First-principles data

formula; symmetry; system; functional; remark; result; lab value
BaSiBr₆; No. 225; -; DFT (r2SCAN); doubtful; harmonic average of the effective mass of holes over crystal directions 2.073 m0; -
HgAg₂SiS₂Se₂; No. 5; -; DFT (PBEsol); doubtful: the gap is so narrow that the bands may be inverted; harmonic average of the effective mass of holes over crystal directions 0.920 m0; -
PbH₃F₂NOS; No. 2; at 0.5 GPa; HSE06+D3; doubtful; harmonic average of the effective mass of holes over crystal directions 2.501 m0; -
C₁₈H₁₂N₄; No. 2; at 2 GPa; PBEsol+D3; -; harmonic average of the effective mass of holes over crystal directions 0.546 m0; -
AgNCO; No. 11; at 4.5 GPa; r²SCAN+D3(BJ); doubtful; harmonic average of the effective mass of holes over crystal directions 1.225 m0; -
AlInSc₃N₅; No. 160; -; rev-vdW-DF2; -; harmonic average of the effective mass of holes over crystal directions 0.601 m0; -
C₃H₅AuFN; No. 11; -; TASK; doubtful; harmonic average of the effective mass of holes over crystal directions 2.418 m0; -
TlK₂CsCl₄; No. 10; -; DFT-LDA; -; harmonic average of the effective mass of holes over crystal directions 1.380 m0; -
LiLa2TaO6; P21/c; at 3 GPa; DFT (r2SCAN); doubtful; harmonic average of the effective mass of holes over crystal directions 1.494 m0; -
Pb₄SSe₂Te; No. 12; under biaxial strain of +0.75% in the (001) plane; DFT (PBEsol); doubtful; harmonic average of the effective mass of holes over crystal directions 0.114 m0; -
KAlSeS; P1; -; DFT (PBEsol); -; "harmonic average of the effective mass of holes over crystal directions 1.350 m0; energy difference ΔE with respect to the C2 ordered configuration -1.688 meV/atom"; -
PbCd4Se5; R3m; on the lattice of PbCd4S5; DFT (r2SCAN); -; harmonic average of the effective mass of holes over crystal directions 0.728 m0; -
SnMgAg₂S₄; No. 40; -; DFT (r2SCAN); -; harmonic average of the effective mass of holes over crystal directions 0.462 m0; -
C2Cl3N; Cmc21; at 3 GPa; TASK; -; harmonic average of the effective mass of holes over crystal directions 1.957 m0; -
θ-Al₂O₃; -; -; mBJ; -; harmonic average of the effective mass of holes over crystal directions 4.133 m0; -
CO2; C2/c; -; rVV10; doubtful; harmonic average of the effective mass of holes over crystal directions 2.947 m0; -
PbInScBr₆; No. 149; -; DFT (PBEsol); -; "harmonic average of the effective mass of holes over crystal directions 1.457 m0; Voigt–Reuss–Hill shear modulus 4.94 GPa; polycrystalline Young's modulus (Hill) 13.48 GPa; C11 30.42 GPa; C12 21.71 GPa"; -
Cu₄KRbCs₆P₄; No. 8; -; DFT-LDA; -; harmonic average of the effective mass of holes over crystal directions 1.036 m0; -
Zn₃Cd₂MgTe₆; No. 25; -; DFT-LDA; -; harmonic average of the effective mass of holes over crystal directions 0.201 m0; -
C9H3Cl2NO2S; C2/c; at 3 GPa; rVV10; doubtful; harmonic average of the effective mass of holes over crystal directions 3.736 m0; -
CuNCO; No. 8; +1.2% [010] uniaxial strain; TASK; doubtful; harmonic average of the effective mass of holes over crystal directions 3.871 m0; -
orthorhombic Bi₂Se₃; -; +0.75% [010] uniaxial strain; DFT (r2SCAN); -; "harmonic average of the effective mass of holes over crystal directions 0.554 m0; strain energy E_s 0.293 meV/atom; uniaxial stress σ (positive in tension) 0.445 GPa"; unstrained Bi2Se3 (R-3m): hole mass 0.125 m_e
Pb6SiO8; F-43m; -; DFT (r2SCAN); -; harmonic average of the effective mass of holes over crystal directions 2.198 m0; -
BaSiO3; R-3m; -; DFT (PBEsol); -; harmonic average of the effective mass of holes over crystal directions 1.826 m0; -